- Al (aluminum) (#225): RPBE bulk modulus 80 GPa [experiment: bulk modulus 72 GPa (fcc, isothermal)]
- BeSc$_{3}$PS$_{4}$ (#215): PBE bulk modulus 81 GPa
- RuAl$_{2}$ (#139): PBEsol bulk modulus 179 GPa
- Ti$_{4}$Nb$_{4}$Si$_{5}$Ge$_{3}$ (#6): PET-OMat-S (machine-learned potential) bulk modulus 132 GPa